| Formula | Space group | Case | Method | Remark | Formation enthalpy [eV atom⁻¹] |
|---|---|---|---|---|---|
| MgCdCu$_3$Ga | P6$_3$mc, no. 186 | - | optB86b-vdW | doubtful: it includes the strain energy of another functional's geometry | -0.17 |
| IrGa4Al | I4/mcm | - | vdW-DF3-opt1 | doubtful: it includes the strain energy of another functional's geometry | -0.31 |
| CsRb3Cd2Pb2 | Pm | - | PBEsol | - | -0.16 |
| Co$_2$Pt$_4$AuCu | P4mm, no. 99 | - | SevenNet-l3i5 (machine-learned potential) | - | -0.07 |
| Cr$_2$GaC (chromium gallium carbide) | R3m, no. 160 | - | r2SCAN | doubtful: it includes the strain energy of another functional's geometry | -0.01 |
| CdBe$_3$Te$_4$ | I-42m, no. 121 | - | PBEsol | - | -0.32 |
| Li$_2$TlAsSeS$_3$ | Cm, no. 8 | - | PBEsol | - | -0.62 |
| Nb$_2$CSTe | P3m1, no. 156 | isolated sheet, 1 layer | r2SCAN+D3(BJ) | - | -0.81 |
| Ti$_6$VRh$_5$ | Cmmm, no. 65 | - | GAM | doubtful: it includes the strain energy of another functional's geometry | -0.59 |
| ZrTi$_3$C$_2$Se$_2$ | P3m1, no. 156 | - | optPBE-vdW | - | -1.16 |
| Fe2Bi3SbF16 | Cm | - | r2SCAN | - | -2.49 |
| CoMnS$_3$ | P2$_1$/m, no. 11 | - | HSE06 | doubtful: it includes the strain energy of another functional's geometry | -0.47 |